Computed values

HSE06 ΔSCF on r2SCAN+rVV10 geometries run on amorphous SiO₂ bearing 4.1 OH groups per square nanometer, C atom (in C8H18N2W; bonded to 3 H and C; one of 6 alike) of the adsorbed product of the step O-H* + O-W(NtBu)2(NMe2)* → (O)2W(NtBu)2* + HNMe2 (earlier: W(NtBu)2(NMe2)2 binds at O-H and loses NMe2 as HNMe2), adsorbed at a surface density of 0.69 × 10¹⁴ per cm² (remark: its lab check passed, but had no case like this; one small patch, and a learned potential made the glass; the surface is metastable, as it has a lower form; the product may have lower forms) finished: core-level C 1s binding energy (from the vacuum level of the adsorbate-free surface, calibrated to one measured line) = 289.84 eV